Simulation summary

Task: estimate the DFT-r2SCAN result for an O atom (bonded to 3 In and 1 Ga at 1.85 to 2.44 Å) in a-In–Ga–Zn–O with cation ratio In:Ga:Zn = 2:1:2 (quenched, defect-free, sample ID 7) (remark: such values missed their lab check; a learned potential made the glass).
Answer: ¹⁷O quadrupole coupling C_Q (eQV_zz/h) 3.76 MHz and EFG asymmetry parameter η 0.10

Task: estimate the DFT-r2SCAN result for an O atom (bonded to 2 Ga and 2 Zn; 3.38 Å from the defect) at interstitial H (charge +1; as a hydroxyl; nearest metals Ga at 2.4 Å, Ga at 2.8 Å, Ga at 2.8 Å, Zn at 2.8 Å and Ga at 2.9 Å) in a-In–Ga–Zn–O with cation ratio In:Ga:Zn = 1:2:1 (remark: such values missed their lab check; a learned potential made the glass; includes a lasting rearrangement of the glass).
Answer: ¹⁷O quadrupole coupling C_Q (eQV_zz/h) 2.24 MHz and EFG asymmetry parameter η 0.76

Task: estimate the LAK on r²SCAN geometries result for an O atom (bonded to 1 In and 2 Ga; 3.20 Å from the defect) at interstitial H (charge -1; as a hydroxyl; nearest metals Ga at 2.4 Å, In at 2.4 Å, Ga at 2.5 Å, Zn at 2.6 Å and Ga at 2.7 Å) in a-In–Ga–Zn–O with cation ratio In:Ga:Zn = 1:4:1 (remark: such values missed their lab check; a learned potential made the glass; metals trap two of the electrons, and in HSE06 such forms are almost never as stable as charge +1).
Answer: ¹⁷O quadrupole coupling C_Q (eQV_zz/h) 5.99 MHz

Task: estimate the HSE06 on r²SCAN geometries result for an O atom (bonded to 2 In, 1 Ga and 1 Zn; 3.42 Å from the defect) at an O vacancy (charge 0; the missing O was bonded to 2 In and 1 Ga; nearest metals Ga at 1.5 Å, In at 2.4 Å, In at 2.5 Å, Zn at 2.9 Å and Ga at 2.9 Å) in a-In–Ga–Zn–O with cation ratio In:Ga:Zn = 2:3:1 (remark: such values missed their lab check; a learned potential made the glass).
Answer: ¹⁷O quadrupole coupling C_Q (eQV_zz/h) -3.20 MHz